Computed values

Task: estimate the hybrid DFT (HSE06) result for t-ZrO2:Cd (P42/nmc) with 6.25% Cd on the cation sublattice and 3.12% charge-compensating V_O on the O sublattice (unstressed, disorder represented by a single Zr30Cd2O62 quasirandom cell) (remark: not checked against measurements; the tetragonal cell is distorted, and is tetragonal only on average).
Answer: theoretical electronic band gap (counting any defect levels) 5.23 eV